rev-vdW-DF2 on r²SCAN+rVV10 geometries run on Si22C22O33H66 supercell representing low-k OSG (SiCOH) with one terminal methyl per Si, reaction Si-CH3 + HCl → Si-Cl + CH4 of one molecule with one Si-CH3 bond, at one 1.85 Å bond picked for a low product, with the attacked Si bonded to 2 O and 2 C, and the leaving C to 3 H and 1 Si at angles of 110°, 111° and 112° to the bond (remark: the same calculation in r2SCAN+rVV10 missed its lab check on reaction energies; the glass is a bond-switching model) finished: reaction energy (from the free gas and the empty glass, with the by-product removed to the gas, negative if favourable) = -1.18 eV
RPBE-D3//r²SCAN+rVV10 run on Ti(NMe2)4 adsorbed on β-Si3N4(0001) with 6.0 OH and 6.0 NH per nm², coverage 0.67 per nm², reacted: TiC8H25N4 (with H from the surface, on O) (remark: not checked against measurements; the surface is metastable, as it has a lower form; other products may be lower) finished: reactive adsorption energy from the gas (negative if exothermic) = -1.50 eV
DFT-r2SCAN run on TaC (tantalum carbide) in Fm-3m, #225, Ge diffusing by the vacancy mechanism, on C's site, paired with a vacancy of C finished: Bader charge of Ge (in the lowest state) = -1.19 e, magnetic moment of Ge (in the lowest state) = 0.0 μB, relaxation volume (in the lowest state) = 11.5 Å³, shortest Ge-Ta distance (in the lowest state) = 2.43 Å, shortest Ge-C distance (in the lowest state) = 3.16 Å
ωB97X-D3(BJ) run on gas-phase protolysis Si(CH3)3(N(CH3)2) + HCOOH → Si(CH3)3(OCHO) + HN(CH3)2 finished: Si-N distance (reacting bond in the first reactant) = 1.74 Å, Si-N Mayer bond order (reacting bond in the first reactant) = 1.07, Hirshfeld charge on the Si in the first reactant = 0.41 e, H-O distance (reacting bond in the second reactant) = 0.97 Å, H-O Mayer bond order (reacting bond in the second reactant) = 0.95
ωB97M-V//ωB97X-D3(BJ) run on gas-phase dissociation n-C4F9⁻ → CF3CF2CF2CF + F⁻, parent molecule: nonafluorobutyl radical (remark: not checked against measurements) finished: dissociation energy at 0 K = 3.50 eV
binary-encounter-Bethe (BEB) theory on Hartree-Fock orbitals with an ωB97M-V threshold run on gaseous Ti(NH2)(NMe2), name: amido(dimethylamido)titanium (remark: not checked against measurements; Hartree-Fock's electronic state may differ from DFT's; a structure keeps a stray imaginary mode) finished: peak total electron-impact ionization cross section = 14.6 Å², electron energy at the peak of the ionization cross section = 74 eV
RPBE//rev-vdW-DF2 run on reaction cyclo[CH2CH2CH2CHCHCH]* → chd* + H* on N/Ti-terminated TiN(100), chd: 1,3-cyclohexadiene finished: activation barrier from the adsorbed reactant = 1.26 eV
DFT-PBEsol run on RuAl (ruthenium aluminide) in Pm-3m, #221, nitrogen atoms inserted at random interstitial positions, 2.8 per 100 lattice sites finished: typical distance from N to the nearest N = 5.44 Å, typical distance from N to the nearest Al = 1.83 Å, typical distance from N to the nearest Ru = 2.09 Å, typical distance from Al to the nearest Al = 2.95 Å, typical distance from Al to the nearest Ru = 2.56 Å, typical distance from Ru to the nearest Ru = 2.94 Å
DFT-r2SCAN run on interstitial hydrogen in amorphous indium gallium zinc oxide (In:Ga:Zn = 1:3:6), charge 0, with H bonded to Zn at 1.81 Å, and 2.33 Å from the nearest O (remark: a learned potential made the glass) finished: Bader charge of H = -0.10 e
rev-vdW-DF2 run on scission of chemisorbed SiClF2 into adsorbed SiF2 and adsorbed Cl on CsCl-type RuSi(110) with Ru/Si termination (remark: this method missed its lab check) finished: activation barrier from the adsorbed reactant = 0.75 eV
HSE06 on r²SCAN geometries run on amorphous indium-gallium oxide (1:5 In:Ga), O atom (bonded to 1 In and 2 Ga; 1.58 Å from the defect) at interstitial H (charge -1; as a hydroxyl; nearest metals Ga at 2.3 Å, Ga at 2.4 Å, In at 2.6 Å, Ga at 2.8 Å and Ga at 3.0 Å) (remark: such values missed their lab check; a learned potential made the glass; metals trap two of the electrons, and in HSE06 such forms are almost never as stable as charge +1) finished: quadrupole coupling C_Q of ¹⁷O = 3.52 MHz
PBEsol on rescaled r²SCAN geometries run on CoSi (cobalt monosilicide) in P2_13, #198, interstitial F (F_i) diffusion (remark: not checked against measurements) finished: migration barrier for diffusion in three dimensions (without zero-point energy) = 0.52 eV, migration barrier for diffusion in three dimensions (with zero-point energy from r2SCAN) = 0.49 eV
r²SCAN+rVV10 + SOC run on Br_Se defect in a free-standing 1T-PtSe2 monolayer (remark: such values missed their lab check) finished: transition level above valence band (+1/0) = 0.56 eV, transition level below conduction band (+1/0) = 0.84 eV, transition level relative to the vacuum level (+1/0) = -5.19 eV, transition level above valence band (0/-1) = 1.46 eV, transition level below conduction band (0/-1) = -0.06 eV, transition level relative to the vacuum level (0/-1) = -4.29 eV
LDA on r²SCAN geometries run on AlSb (aluminum antimonide) in F-43m, #216, 1/2[1-10](111) slip, in the shuffle set, with 2×10²⁰ free electrons per cm³ (remark: not checked against measurements) finished: unstable stacking fault energy (relaxed only along the normal) = 797 mJ/m²
r²SCAN+rVV10//rev-vdW-DF2 run on scission of surface-bound CCHCHCC into surface-bound CHCHCC and a carbon adatom on the Al/Ir termination of IrAl(110) (remark: not checked against measurements) finished: reaction energy (each species adsorbed separately) = 0.74 eV
r²SCAN + Landauer transport run on Mn substituting for Al at the (211) twin boundary in θ-CuAl2, 1.36 solute atoms per nm² (remark: this method missed its lab check on pure metals' clean boundaries; may include another fault beside the boundary; what a magnetic solute adds depends strongly on the functional; may not be converged) finished: specific resistance added to the clean boundary's = 0.11 fΩ m², specific resistance = 1.02 fΩ m², mean electron reflection probability = 49.3 %, Landauer conductance per area = 0.4818 ×10¹⁵ S/m²